[vdW-DF2] Cu3Ni in I4/mmm, neutral nickel monovacancy, 32-atom supercell, Cu-rich conditions (remark: doubtful: it includes the strain energy of another functional's geometry): E_f = 0.4 eV
[r2SCAN] Sc4AgZn2In in R-3m: near-Fermi-level density of states (DOS, window half-width ≈ 0.4 eV) = 0.755 states/eV per atom
[HSE06] Ti2Al in Pnma, (010) surface, 9.0 Å film: near-Fermi-level density of states (DOS, window half-width ≈ 0.2 eV) = 0.720 states/eV per atom
[DD-r²SCANH] moganite (SiO2) in C2/c: calculated widest gap in the density of states around EF = 10.53 eV, calculated energy separation between the highest filled and lowest empty states = 10.53 eV [experiment: SiO2 (phase not stated): band gap = 9.0 eV (indirect)]
[PBEsol] MnMgC2O6 in R-3, neutral carbon monovacancy, 40 atoms per supercell: calculated widest gap in the density of states around EF = 1.313 eV, calculated energy separation between the highest filled and lowest empty states = 0.000 eV
[r2SCAN] ordered W0.5Mo1.5N in P-4m2, neutral nitrogen monovacancy (next to 2 Mo and 4 W), 24 atoms per supercell: mean radial displacement of the defect's first coordination shell (positive outward) = -0.092 angstrom, largest host-atom relaxation distance = 0.175 angstrom
[SevenNet-l3i5 (machine-learned potential)] ordered Ga0.75Al0.25P0.75Sb0.25 in R3m, neutral phosphorus antisite on the gallium site (next to 4 P), 32-atom host supercell, chemical potentials taken from the elemental phases: E_f = 2.1 eV
[r2SCAN] tetragonal PbTiO3 in P4mm, V substituting for Ti, 12.5% V (remark: doubtful: differences from other cells or methods may come from unequal k-meshes, smearings or other settings): largest atomic spin magnetic moment = 0.751 Bohr magnetons
[PBEsol] MgW4Ir5 in P4/mmm, (110) surface, 7.9 Å film: E_vac − EF = 4.9 eV
[MACE-MPA-0 (machine-learned potential)] Pt4RuLa7 in Cm, cobalt on the platinum site (site 4 of 4), on 1 of 12 sublattice sites: energy of substitution = 2.3 eV
[LDA] AgBC4N4 in P-43m, Ga substituting for B, 1 in 4 (remark: doubtful: it includes the strain energy of another functional's geometry): energy of substitution = 1.8 eV
[PBEsol] SrMgPdGe2 in I-4m2: ΔHf = -0.6 eV per atom
[HSE06] Al2ZnO4 spinel, arsenic on the aluminum site, on 1 of 16 sublattice sites (remark: doubtful: it includes the strain energy of another functional's geometry): energy of substitution = 7.3 eV
[r2SCAN] Al2SrTe4, (100) slab, ~12 Å thick, indexed on the ordered crystal's axes, outermost Te replaced by S: electron affinity (EA) = 3.1 eV
[HSE06] A15 AuTa3, yttrium on the gold site, on 1 of 8 sublattice sites: energy of substitution = 2.3 eV
[r2SCAN] TiPdZnAl in F-43m, neutral Pd-on-Zn antisite, 32-atom cell, from the pure elements: E_f = -1.3 eV